Computed values

compound  symmetry  system  functional  D(E) averaged from about 0.2 eV below to about 0.2 eV above E<sub>F</sub> [states/eV per atom]  mean carrier speed at the Fermi energy [10⁵ m/s]  spin polarization near E<sub>F</sub> [%]  largest atomic spin magnetic moment [μ_B]
CoAgCu intermetallic  #44  pressure: 3 GPa  PBEsol  1.364  2.213  -78.23  1.669